Relaxed structures from a DFT study of C on Cd's site in Mg3CdTe4 (P-43m)

They can include metastable forms and reference structures, such as a clean host or a free molecule. Learned potentials proposed many of the starting structures, and made any amorphous part.

A periodic cell (CCd5Mg18Te24, charge +2), relaxed in r2SCAN+rVV10:
48
Lattice="6.4584 -6.4584 6.4584 6.4584 -6.4584 -6.4584 6.4584 12.9167 0" pbc="T T T"
C 12.911 6.461 -6.421
Te 7.773 -5.146 -5.112
Te 11.595 5.149 -5.114
Mg 9.654 -6.577 -3.283
Mg 6.344 -3.258 -3.293
Mg 9.689 0.001 -3.305
Mg 13.028 3.261 -3.294
Mg 9.721 6.578 -3.286
Te 8.098 -1.712 -1.762
Te 11.28 1.715 -1.76
Te 11.195 -4.837 -1.733
Te 8.178 4.837 -1.737
Te 4.773 -4.766 -1.593
Te 14.479 -1.605 -1.606
Te 4.893 1.604 -1.604
Te 14.599 4.768 -1.594
Te 1.312 -1.307 -1.276
Te 18.054 1.311 -1.275
Mg 16.173 -3.17 -0.091
Mg 3.195 3.167 -0.089
Cd 6.457 -6.457 -0.01
Cd 12.859 -6.362 -0.002
Mg 9.698 -3.206 -0.038
Cd 6.524 -0.112 -0.011
Cd 12.851 0.109 -0.01
Mg 9.673 3.207 -0.04
Cd 6.516 6.359 -0.005
Mg 9.738 -9.707 0.13
Mg 9.63 9.713 0.126
Te 8.097 -4.817 1.607
Te 14.587 -4.747 1.591
Te 11.268 -1.599 1.607
Te 8.102 1.602 1.606
Te 4.786 4.746 1.588
Te 11.273 4.82 1.605
Te 11.216 -7.994 1.701
Te 4.886 -1.734 1.704
Te 14.483 1.736 1.705
Te 8.155 7.997 1.699
Mg 12.915 -3.201 3.194
Mg 9.683 0 3.241
Mg 6.455 3.202 3.195
Mg 9.62 -6.34 3.322
Mg 6.569 -3.301 3.324
Mg 12.798 3.302 3.323
Mg 9.749 6.34 3.319
Te 8.06 -1.597 4.884
Te 11.31 1.595 4.883

A periodic cell (CCd5Mg18Te24), relaxed in r2SCAN+rVV10 with forces of up to 0.11 eV/Å left:
48
Lattice="6.4584 -6.4584 6.4584 6.4584 -6.4584 -6.4584 6.4584 12.9167 0" pbc="T T T"
Te 7.856 -5.062 -5.042
Te 11.493 5.04 -5.033
Mg 9.597 -6.502 -3.327
Mg 6.415 -3.321 -3.332
Mg 9.676 -0.011 -3.264
Mg 12.929 3.293 -3.323
Mg 9.751 6.473 -3.316
Te 11.214 -4.855 -1.707
Te 8.07 -1.708 -1.721
Te 11.284 1.677 -1.711
Te 8.138 4.831 -1.696
Te 14.531 -1.63 -1.632
Te 4.828 1.61 -1.633
Te 14.568 4.782 -1.629
Te 11.242 8.113 -1.627
Te 17.953 1.41 -1.411
Te 7.863 11.497 -1.404
Mg 9.753 -9.754 -0.003
Cd 12.871 -6.43 -0.008
Mg 9.675 -3.241 -0.025
Mg 16.212 -3.148 0.002
Cd 6.462 -0.08 -0.024
C 19.359 -0.004 0.005
Cd 12.905 0.058 -0.014
Mg 3.14 3.129 -0.007
Mg 9.685 3.219 -0.017
Cd 6.48 6.412 -0.001
Cd 12.908 6.45 -0.014
Mg 9.602 9.737 0
Te 8.086 -4.835 1.636
Te 14.568 -4.788 1.598
Te 11.271 -1.626 1.607
Te 8.085 1.604 1.609
Te 4.783 4.766 1.598
Te 11.274 4.817 1.64
Te 11.229 -8.068 1.659
Te 4.834 -1.709 1.665
Te 14.528 1.693 1.67
Te 8.125 8.052 1.663
Mg 12.912 -3.23 3.215
Mg 9.683 -0.007 3.238
Mg 6.445 3.211 3.213
Mg 9.599 -6.472 3.311
Mg 6.453 -3.317 3.312
Mg 12.91 3.305 3.32
Mg 9.758 6.455 3.311
Te 8.07 -1.638 4.845
Te 11.289 1.624 4.849

A periodic cell (CCd5Mg18Te24, charge -2), relaxed in r2SCAN+rVV10 with forces of up to 0.20 eV/Å left:
48
Lattice="6.4584 -6.4584 6.4584 6.4584 -6.4584 -6.4584 6.4584 12.9167 0" pbc="T T T"
Te 7.972 -4.942 -4.915
Te 11.247 -1.637 -4.79
Te 11.567 5.071 -4.658
Mg 6.509 -3.338 -3.255
Mg 9.59 0.06 -3.27
Mg 6.5 3.104 -3.258
Mg 9.575 -6.387 -3.239
Mg 12.891 -3.249 -3.201
Mg 12.895 3.242 -3.166
Mg 9.732 6.409 -3.181
Te 14.571 -1.635 -1.68
Te 11.279 -4.864 -1.59
Te 8.068 -1.644 -1.626
Te 4.765 1.621 -1.616
Te 11.27 1.581 -1.598
Te 8.049 4.795 -1.619
Te 8.173 -8.164 -1.541
Te 4.749 -4.747 -1.546
Mg 17.148 -2.239 -0.684
Mg 9.851 -9.834 -0.008
Mg 9.688 -3.229 0.002
Cd 6.366 -0.065 0.011
Cd 12.932 -0.071 0.011
Mg 9.654 3.194 -0.002
Cd 12.885 6.429 -0.026
Cd 6.406 6.455 -0.001
Mg 9.514 9.827 -0.013
Mg 3.141 3.167 0.117
Cd 12.963 -6.417 0.166
Te 14.68 -4.69 1.529
Te 8.067 -4.83 1.624
Te 8.04 1.595 1.635
Te 14.61 1.559 1.607
Te 11.252 4.784 1.622
Te 8.032 8.116 1.615
Te 11.258 -8.114 1.715
Te 4.762 -1.669 1.71
Te 11.27 -1.668 1.687
Mg 12.984 3.179 3.167
Mg 9.673 6.521 3.188
Mg 9.566 -6.502 3.297
Mg 6.417 -3.311 3.303
Mg 9.639 -0.018 3.268
Te 11.289 1.638 4.776
Te 8.047 -1.651 4.878
Te 14.237 4.948 4.88
Te 11.424 7.814 4.881
C 12.245 5.794 5.842

A periodic cell (CCd5Mg18Te24, charge -1, atomic moments summing to 0.5 μB), relaxed in r2SCAN+rVV10 with forces of up to 0.15 eV/Å left:
48
Lattice="6.4584 -6.4584 6.4584 6.4584 -6.4584 -6.4584 6.4584 12.9167 0" pbc="T T T"
Te 8.004 -4.927 -4.897
Te 11.271 -1.632 -4.795
Te 11.628 5.156 -4.782
Mg 6.528 -3.305 -3.253
Mg 9.611 0.078 -3.295
Mg 6.508 3.117 -3.277
Mg 9.611 -6.387 -3.234
Mg 12.891 -3.259 -3.202
Mg 12.929 3.271 -3.213
Mg 9.737 6.456 -3.219
Te 14.531 -1.598 -1.671
Te 8.091 4.802 -1.663
Te 8.18 -8.161 -1.56
Te 11.286 -4.859 -1.581
Te 4.761 -4.738 -1.568
Te 8.089 -1.614 -1.64
Te 4.796 1.609 -1.607
Te 11.275 1.64 -1.648
Mg 16.921 -2.459 -0.532
Mg 9.832 -9.805 0.038
Mg 9.695 -3.208 -0.009
Cd 6.394 -0.077 0.033
Cd 12.887 -0.01 0.011
Mg 9.651 3.195 -0.011
Cd 6.45 6.419 -0.004
Cd 12.889 6.431 -0.034
Mg 9.541 9.806 0.023
Mg 3.176 3.169 0.112
Cd 12.973 -6.394 0.164
Te 14.715 -4.65 1.499
Te 8.069 -4.83 1.609
Te 8.055 1.598 1.642
Te 14.581 1.601 1.625
Te 11.25 4.793 1.609
Te 8.057 8.103 1.625
Te 11.253 -8.088 1.734
Te 4.786 -1.697 1.737
Te 11.273 -1.648 1.68
Mg 12.938 3.2 3.183
Mg 9.673 6.487 3.193
Mg 9.559 -6.456 3.31
Mg 6.454 -3.35 3.327
Mg 9.623 -0.039 3.275
Te 11.31 1.604 4.781
Te 8.039 -1.669 4.901
Te 14.173 4.983 4.957
Te 11.444 7.728 4.973
C 12.055 5.6 5.7

A periodic cell (CCd5Mg18Te24, charge +1, atomic moments summing to 0.5 μB), relaxed in r2SCAN+rVV10:
48
Lattice="6.4584 -6.4584 6.4584 6.4584 -6.4584 -6.4584 6.4584 12.9167 0" pbc="T T T"
C 6.452 -6.453 -6.426
Te 7.814 -5.102 -5.072
Te 11.554 5.106 -5.074
Mg 9.626 -6.537 -3.308
Mg 6.382 -3.286 -3.315
Mg 9.688 0.001 -3.292
Mg 12.99 3.29 -3.317
Mg 9.745 6.538 -3.307
Te 11.206 -4.842 -1.722
Te 8.088 -1.705 -1.746
Te 11.288 1.707 -1.746
Te 8.167 4.84 -1.723
Te 4.781 -4.777 -1.608
Te 14.507 -1.612 -1.612
Te 4.864 1.61 -1.61
Te 14.59 4.777 -1.608
Te 1.356 -1.355 -1.323
Te 18.012 1.359 -1.325
Cd 6.456 -6.458 -0.008
Cd 12.862 -6.391 -0.001
Mg 9.687 -3.219 -0.032
Mg 16.203 -3.145 -0.037
Cd 6.5 -0.099 -0.012
Cd 12.874 0.097 -0.011
Mg 3.167 3.144 -0.038
Mg 9.684 3.217 -0.032
Cd 6.511 6.388 -0.004
Mg 9.752 -9.732 0.072
Mg 9.618 9.735 0.07
Te 8.094 -4.822 1.63
Te 14.579 -4.759 1.593
Te 11.267 -1.605 1.609
Te 8.102 1.606 1.61
Te 4.793 4.759 1.591
Te 11.277 4.823 1.628
Te 11.218 -8.023 1.688
Te 4.868 -1.723 1.695
Te 14.502 1.725 1.696
Te 8.152 8.025 1.687
Mg 12.912 -3.21 3.204
Mg 6.457 3.21 3.204
Mg 9.602 -6.4 3.335
Mg 6.514 -3.317 3.338
Mg 9.685 0.001 3.25
Mg 12.858 3.32 3.339
Mg 9.767 6.4 3.332
Te 8.067 -1.616 4.875
Te 11.305 1.616 4.876

A periodic cell (CCd5Mg18Te24, charge -1, atomic moments summing to 0.5 μB), relaxed in r2SCAN+rVV10 with forces of up to 0.15 eV/Å left:
48
Lattice="6.4584 -6.4584 6.4584 6.4584 -6.4584 -6.4584 6.4584 12.9167 0" pbc="T T T"
Te 11.489 5.005 -5.043
Te 7.984 -4.937 -4.909
Te 8.144 1.681 -4.867
Mg 9.635 -6.382 -3.285
Mg 6.543 -3.282 -3.282
Mg 9.704 0.025 -3.253
Mg 12.97 3.303 -3.344
Mg 9.785 6.484 -3.342
Mg 12.913 -3.229 -3.222
Mg 6.469 3.212 -3.24
Te 11.322 1.697 -1.704
Te 8.157 4.84 -1.713
Te 8.159 -8.126 -1.638
Te 4.804 -4.771 -1.636
Te 11.291 -4.837 -1.624
Te 8.107 -1.614 -1.643
Te 14.535 -1.622 -1.624
Te 4.81 1.637 -1.618
Cd 12.919 6.445 -0.059
Mg 9.772 -9.763 0.007
Mg 9.693 -3.223 -0.006
Mg 16.27 -3.118 -0.028
Cd 6.423 -0.042 0.016
Cd 12.917 0.057 -0.007
Mg 9.688 3.222 -0.034
Cd 6.521 6.441 -0.011
Mg 9.595 9.742 0
Cd 12.907 -6.468 0.051
Mg 3.163 3.156 0.103
Te 8.08 -4.832 1.619
Te 11.285 -1.618 1.631
Te 8.092 1.627 1.624
Te 4.839 4.823 1.618
Te 11.283 4.815 1.594
Te 11.246 -8.083 1.708
Te 4.814 -1.682 1.687
Te 14.528 1.684 1.665
Te 8.16 8.033 1.67
Mg 9.58 -6.471 3.317
Mg 6.436 -3.325 3.305
Mg 9.662 -0.024 3.254
Mg 12.895 3.315 3.312
Mg 9.819 6.428 3.342
Te 11.294 1.6 4.827
Te 8.076 -1.665 4.86
Te 14.301 4.99 5.016
Te 11.474 7.868 5.025
C 12.066 5.609 5.623

A periodic cell (CCd5Mg18Te24, charge -2), relaxed in r2SCAN+rVV10:
48
Lattice="6.4584 -6.4584 6.4584 6.4584 -6.4584 -6.4584 6.4584 12.9167 0" pbc="T T T"
Te 7.727 -4.891 -5.12
Te 11.675 4.398 -5.003
Te 11.248 -1.588 -4.842
Mg 10.83 6.853 -4.337
Mg 6.122 -3.198 -3.641
Mg 9.328 -6.598 -3.37
Mg 9.609 -0.01 -3.203
Mg 13.041 3.013 -3.139
Mg 6.48 3.28 -3.128
Te 11.018 -4.813 -1.853
Te 7.901 -1.692 -1.774
Te 8.278 4.86 -1.779
Te 11.33 8.006 -1.771
Te 14.575 -1.817 -1.599
Te 11.282 1.509 -1.559
Te 4.723 1.751 -1.546
Te 14.684 4.615 -1.502
Te 8.026 11.291 -1.525
Cd 12.792 -6.228 -0.124
Mg 9.523 -3.211 -0.078
Cd 12.954 6.38 -0.097
Mg 9.652 9.569 -0.141
Mg 16.283 -3.389 0.028
Cd 13.013 -0.072 0.035
Cd 6.36 -0.047 -0.048
Mg 3.058 3.339 0.036
Mg 9.665 3.251 -0.042
Cd 6.658 6.324 -0.045
Mg 10.194 -9.757 0.289
C 11.991 -11.136 0.88
Te 14.501 -4.804 1.632
Te 7.922 -4.742 1.639
Te 4.694 -1.679 1.605
Te 11.255 -1.732 1.576
Te 14.729 1.53 1.594
Te 8.055 1.598 1.585
Te 11.394 4.711 1.645
Te 11.149 -7.594 1.693
Te 8.322 7.886 1.741
Mg 9.722 -0.017 3.157
Mg 6.393 3.199 3.168
Mg 13.144 3.153 3.241
Mg 6.316 -3.184 3.325
Mg 9.43 -6.318 3.413
Mg 9.877 6.252 3.42
Te 7.991 -1.509 4.803
Te 11.398 1.499 4.757
Te 5.169 -5.048 5.12

A periodic cell (CCd5Mg18Te24, charge -1, atomic moments summing to 0.5 μB), relaxed in r2SCAN+rVV10 with forces of up to 0.13 eV/Å left:
48
Lattice="6.4584 -6.4584 6.4584 6.4584 -6.4584 -6.4584 6.4584 12.9167 0" pbc="T T T"
Te 7.662 -4.765 -5.078
Te 11.59 4.544 -5.043
Mg 10.662 6.939 -4.222
Mg 9.384 -6.566 -3.417
Mg 9.672 0.006 -3.261
Mg 6.392 -3.089 -3.182
Mg 12.943 3.072 -3.228
Mg 6.536 3.262 -3.118
Te 11.062 -4.871 -1.827
Te 8.301 4.901 -1.8
Te 11.314 8.05 -1.704
Te 14.548 -1.786 -1.586
Te 8.088 -1.588 -1.598
Te 11.277 1.551 -1.594
Te 4.774 1.654 -1.608
Te 14.568 4.706 -1.61
Te 1.549 -1.547 -1.499
Cd 12.785 -6.365 -0.093
Mg 3.115 3.283 -0.083
Mg 9.66 3.275 -0.061
Cd 6.634 6.306 -0.065
Mg 9.59 9.61 -0.121
Mg 16.232 -3.365 0.044
Mg 9.651 -3.267 -0.01
Cd 12.948 -0.066 0.014
Cd 6.386 0.001 0.049
Cd 12.907 6.395 -0.043
Mg 9.842 -9.748 0.06
C 12.004 -11.432 0.74
Te 14.475 -4.86 1.616
Te 8.032 -4.834 1.628
Te 4.727 -1.711 1.611
Te 11.3 -1.728 1.63
Te 8.089 1.641 1.613
Te 14.619 1.576 1.592
Te 4.78 4.801 1.584
Te 11.234 -7.954 1.65
Te 11.363 4.727 1.663
Te 8.248 7.921 1.725
Mg 6.467 -3.189 3.237
Mg 9.761 0.016 3.159
Mg 6.398 3.197 3.194
Mg 9.563 -6.488 3.322
Mg 13.094 3.211 3.309
Mg 9.784 6.254 3.362
Te 8.046 -1.516 4.763
Te 11.385 1.534 4.804
Te 5.121 -4.962 5.051

A periodic cell (CCd5Mg18Te24, charge -2), relaxed in r2SCAN+rVV10:
48
Lattice="6.4584 -6.4584 6.4584 6.4584 -6.4584 -6.4584 6.4584 12.9167 0" pbc="T T T"
Te 7.56 -4.703 -5.093
Te 11.228 -1.622 -4.854
Te 11.635 4.407 -4.945
Mg 10.814 6.906 -4.4
Mg 9.248 -6.545 -3.471
Mg 12.83 -3.262 -3.254
Mg 6.316 -3.029 -3.222
Mg 9.66 0.03 -3.239
Mg 13.06 3.021 -3.126
Mg 6.497 3.258 -3.11
Te 11.007 -4.86 -1.851
Te 8.278 4.867 -1.786
Te 11.334 7.987 -1.77
Te 14.568 -1.817 -1.593
Te 8.046 -1.561 -1.6
Te 11.308 1.508 -1.556
Te 4.699 1.738 -1.555
Te 8.283 -8.284 -1.543
Te 8.013 11.28 -1.504
Mg 9.637 9.544 -0.151
Cd 12.758 -6.299 -0.088
Mg 9.667 3.246 -0.065
Cd 6.634 6.309 -0.058
Cd 12.974 6.344 -0.115
Mg 16.282 -3.378 0.037
Mg 9.612 -3.252 -0.022
Cd 6.327 0.025 0.029
Mg 3.02 3.34 -0.005
Cd 13.018 -0.077 0.052
Mg 10.266 -9.793 0.218
C 11.904 -11.181 0.681
Te 7.947 -4.77 1.609
Te 14.486 -4.827 1.616
Te 4.659 -1.667 1.58
Te 11.284 -1.729 1.621
Te 8.061 1.638 1.612
Te 14.717 1.572 1.553
Te 11.394 4.691 1.613
Te 8.287 7.875 1.721
Te 11.207 -7.711 1.779
Mg 9.707 -0.015 3.165
Mg 13.134 3.157 3.236
Mg 6.291 -3.211 3.265
Mg 9.428 -6.367 3.393
Mg 9.846 6.225 3.366
Te 7.951 -1.521 4.761
Te 11.384 1.507 4.761
Te 5.216 -5.174 4.961

A periodic cell (CCd11Mg36Te48, charge +2), relaxed in r2SCAN+rVV10:
96
Lattice="6.4584 12.9167 6.4584 6.4584 6.4584 -12.9167 -6.4584 12.9167 -6.4584" pbc="T T T"
C -0.002 19.372 -19.347
Te 1.315 20.686 -18.038
Mg 0.109 16.174 -16.175
Mg 3.198 19.276 -16.165
Mg 3.263 12.859 -16.092
Te 4.77 20.97 -14.59
Te 4.819 14.56 -14.542
Te 1.627 17.748 -14.509
Te 4.815 27.418 -14.526
Cd -0.012 12.919 -12.892
Cd 6.475 12.977 -12.897
Mg 3.247 16.142 -12.879
Mg -3.193 16.177 -12.947
Cd 0.012 19.39 -12.854
Cd 6.466 19.383 -12.893
Mg 3.222 22.577 -12.923
Cd 6.45 25.763 -12.901
Mg 3.26 9.656 -12.78
Te 4.837 11.326 -11.271
Te 1.625 14.557 -11.263
Te 8.111 14.576 -11.251
Te -1.632 17.738 -11.264
Te 4.821 17.766 -11.256
Te 1.647 21.02 -11.254
Te 4.826 24.147 -11.268
Te 8.094 27.395 -11.257
Te 8.156 20.979 -11.19
Mg 3.263 6.57 -9.715
Mg 6.364 9.647 -9.72
Mg 9.661 12.881 -9.694
Mg 0.025 16.185 -9.661
Mg 6.443 16.152 -9.678
Mg 0.01 22.615 -9.668
Mg 3.258 25.834 -9.703
Mg -0.06 9.724 -9.625
Mg 3.219 12.947 -9.645
Mg -3.28 13.027 -9.613
Mg 9.728 19.279 -9.616
Mg 3.223 19.387 -9.647
Mg 6.468 22.578 -9.646
Te 8.077 11.198 -8.151
Te 4.863 27.517 -8.157
Te 4.834 8.093 -8.051
Te 1.644 11.277 -8.078
Te -1.601 14.549 -8.059
Te 4.832 14.571 -8.063
Te 1.659 24.217 -8.094
Te 1.623 17.78 -8.026
Te 8.054 17.768 -8.045
Te 4.782 21.051 -8.046
Te 8.136 24.129 -8.025
Te 11.598 20.694 -7.739
Cd 6.507 12.924 -6.48
Mg -3.263 16.102 -6.522
Mg 9.727 16.19 -6.539
Cd 0.004 6.448 -6.439
Mg 3.237 9.717 -6.415
Cd 0.064 12.929 -6.427
Mg 3.232 16.167 -6.429
Cd -0.033 19.394 -6.383
Cd 6.384 19.401 -6.427
Mg 3.182 22.627 -6.397
Mg -3.274 9.712 -6.32
Te 11.605 18.059 -5.116
Te 1.641 8.087 -4.812
Te -1.599 11.29 -4.816
Te 4.87 11.313 -4.818
Te 1.656 14.564 -4.791
Te 8.18 14.609 -4.848
Te -1.699 17.663 -4.814
Te 4.798 17.767 -4.774
Te 8.032 21.031 -4.788
Te 1.583 21.079 -4.696
Te 4.737 24.249 -4.739
Mg 0.109 3.176 -3.156
Mg 3.257 6.474 -3.219
Mg 0.029 9.68 -3.195
Mg 3.258 12.925 -3.214
Mg -0.015 16.119 -3.213
Mg 6.483 16.164 -3.248
Mg 3.191 19.381 -3.171
Mg -0.113 22.655 -3.144
Te 8.15 17.782 -1.697
Te 1.638 4.851 -1.6
Te 4.832 8.106 -1.606
Te 1.648 11.305 -1.617
Te 4.845 14.588 -1.639
Te 1.634 17.689 -1.603
Te 4.743 21.054 -1.561
Te 1.314 24.515 -1.28
Mg 3.23 9.697 0.008
Cd 6.473 12.937 -0.043
Mg 3.25 16.119 0.046
Te 4.849 11.314 1.629
Te 8.109 14.566 1.609
Te 4.877 17.662 1.714

A periodic cell (CCd11Mg36Te48), relaxed in r2SCAN+rVV10:
96
Lattice="6.4584 12.9167 6.4584 6.4584 6.4584 -12.9167 -6.4584 12.9167 -6.4584" pbc="T T T"
Te 1.408 20.792 -17.963
Mg 3.221 25.815 -16.147
Te 1.626 17.739 -14.553
Te 4.814 27.453 -14.549
Mg 3.301 9.619 -12.911
Mg 3.231 16.151 -12.914
Cd 0 19.375 -12.907
Mg 3.218 22.587 -12.944
Cd 6.452 25.82 -12.92
C 6.459 32.284 -12.914
Te 4.829 11.289 -11.289
Te 1.629 14.555 -11.28
Te -1.637 17.738 -11.279
Te 4.823 17.752 -11.273
Te 1.635 21.012 -11.278
Te 4.822 24.171 -11.299
Mg 3.302 6.471 -9.766
Mg 6.446 9.608 -9.774
Mg 6.465 29.132 -9.771
Mg 3.233 12.922 -9.685
Mg -0.005 16.15 -9.674
Mg 6.468 16.161 -9.68
Mg 3.223 19.382 -9.673
Mg 0.007 22.611 -9.68
Mg 6.466 22.594 -9.684
Mg 3.249 25.842 -9.71
Mg -3.311 12.921 -9.606
Mg 9.769 19.379 -9.604
Te 4.829 8.092 -8.095
Te 8.072 11.228 -8.148
Te 1.64 11.28 -8.095
Te -1.639 14.546 -8.082
Te 4.831 14.562 -8.091
Te 1.625 17.753 -8.068
Te 8.095 17.759 -8.073
Te 4.808 21.029 -8.077
Te 1.649 24.218 -8.1
Te 8.122 24.152 -8.067
Te 4.849 27.5 -8.141
Te 11.503 20.803 -7.865
Mg 3.238 9.691 -6.454
Cd 0.012 12.916 -6.456
Cd 6.495 12.915 -6.482
Mg -3.309 16.064 -6.456
Mg 9.769 16.225 -6.46
Cd 6.446 25.83 -6.465
Mg 3.233 16.152 -6.449
Cd -0.024 19.377 -6.417
Cd 6.445 19.39 -6.449
Mg 3.205 22.613 -6.432
Te 11.494 17.958 -5.031
Te 8.143 14.585 -4.859
Te 1.638 8.088 -4.822
Te -1.637 11.278 -4.834
Te 4.845 11.296 -4.828
Te 1.641 14.551 -4.818
Te -1.686 17.69 -4.836
Te 4.816 17.758 -4.809
Te 1.598 21.046 -4.766
Te 8.083 21.023 -4.816
Te 4.768 24.231 -4.786
Mg -3.311 12.903 -3.313
Mg 3.232 6.455 -3.218
Mg 0.005 9.692 -3.228
Mg 3.245 12.923 -3.227
Mg -0.023 16.129 -3.234
Mg 6.481 16.154 -3.249
Mg 3.206 19.38 -3.209
Mg 6.433 22.615 -3.221
Mg 0.011 3.147 -3.147
Mg -0.009 22.681 -3.137
Te -1.678 14.518 -1.678
Te 8.131 17.769 -1.687
Te 1.632 4.821 -1.622
Te -1.636 8.097 -1.638
Te 4.825 8.102 -1.624
Te 1.644 11.29 -1.631
Te 4.842 14.568 -1.642
Te 1.622 17.712 -1.627
Te 4.78 21.035 -1.611
Te 1.425 24.41 -1.417
Cd 0.011 6.478 0.004
Mg 3.239 9.702 0.015
Cd -0.001 12.93 0
Cd 6.47 12.93 -0.005
Mg 3.238 16.134 0.016
Mg 9.697 16.153 -0.024
Cd 6.456 19.363 -0.007
Mg 3.153 22.666 0.001
Te 1.645 8.105 1.647
Te 4.842 11.3 1.641
Te 8.106 14.561 1.628
Te 1.638 20.992 1.634
Te 1.672 14.528 1.673
Te 4.858 17.687 1.673
Mg 3.237 19.35 3.234

A periodic cell (CCd11Mg36Te48, charge -2), relaxed in r2SCAN+rVV10:
96
Lattice="6.4584 12.9167 6.4584 6.4584 6.4584 -12.9167 -6.4584 12.9167 -6.4584" pbc="T T T"
Mg 2.978 19.346 -16.275
Te 1.571 17.704 -14.558
Cd -0.029 19.465 -13.011
Mg 3.224 22.622 -12.993
Mg 3.235 16.197 -12.92
Mg 3.799 9.72 -12.635
C 5.573 8.305 -12.043
Te 5.124 30.312 -11.526
Te 1.555 14.668 -11.3
Te -1.67 17.834 -11.343
Te 4.862 17.768 -11.285
Te 1.667 21.011 -11.31
Te 4.9 24.116 -11.292
Te 4.799 11.837 -11.201
Mg 4.37 6.943 -10.807
Mg 6.239 9.765 -10.118
Mg 0.103 9.604 -9.68
Mg 6.502 16.195 -9.656
Mg -0.074 16.258 -9.705
Mg 3.27 19.407 -9.676
Mg 0.041 22.61 -9.703
Mg 3.297 25.763 -9.686
Mg 6.454 28.899 -9.684
Mg 6.612 22.628 -9.612
Mg 3.103 13.194 -9.547
Mg 9.838 19.318 -9.437
Te 4.857 8.144 -8.26
Te 8.037 11.187 -8.252
Te 1.623 11.342 -8.091
Te -1.678 14.599 -8.141
Te 1.651 17.768 -8.092
Te 4.906 21.005 -8.081
Te 1.675 24.162 -8.06
Te 4.868 14.66 -7.996
Te 8.146 17.686 -7.991
Te 8.338 24.091 -7.972
Te 4.865 27.343 -8.02
Mg 3.246 9.65 -6.57
Cd 6.506 12.827 -6.536
Cd -0.045 12.985 -6.48
Mg -3.346 16.156 -6.519
Cd 6.594 25.708 -6.473
Mg 9.741 15.987 -6.402
Mg 3.272 16.249 -6.382
Cd 0 19.392 -6.441
Cd 6.605 19.455 -6.386
Mg 3.283 22.561 -6.426
Te -5.144 14.471 -5.152
Te 1.6 8.129 -4.901
Te 4.834 11.225 -4.877
Te -1.703 11.349 -4.876
Te -1.645 17.67 -4.882
Te 8.085 14.42 -4.806
Te 1.662 14.566 -4.834
Te 4.933 17.786 -4.778
Te 1.663 20.977 -4.787
Te 8.299 21.067 -4.834
Te 4.922 24.136 -4.814
Mg 3.219 6.557 -3.279
Mg 0.001 9.785 -3.316
Mg 3.285 12.908 -3.276
Mg -3.208 19.313 -3.253
Mg -3.143 6.376 -3.222
Mg -0.012 16.113 -3.227
Mg 6.6 16.169 -3.17
Mg 3.28 19.349 -3.185
Mg 3.24 25.699 -3.212
Mg 0.077 3.194 -3.126
Mg 0.127 22.654 -3.12
Te 8.322 17.823 -1.825
Te -1.635 8.209 -1.715
Te 1.66 11.32 -1.655
Te -1.72 14.483 -1.725
Te 4.879 14.533 -1.662
Te -1.586 20.923 -1.697
Te 1.622 4.966 -1.633
Te 4.837 8.136 -1.628
Te 1.667 17.664 -1.617
Te 4.895 20.965 -1.598
Te 1.595 24.32 -1.543
Mg 9.664 16.177 -0.088
Cd 6.604 19.19 -0.123
Mg 3.186 22.628 -0.106
Cd 0.07 6.723 -0.038
Mg 3.315 9.805 0.021
Cd 0.034 12.983 -0.005
Cd 6.536 12.961 0.031
Mg 3.294 16.085 0.034
Cd 0.051 19.368 0.007
Te 4.934 17.66 1.643
Te 1.752 20.925 1.636
Te 1.751 8.206 1.669
Te 4.921 11.332 1.706
Te 1.759 14.478 1.74
Te 8.186 14.569 1.667
Te 5.19 14.4 5.118
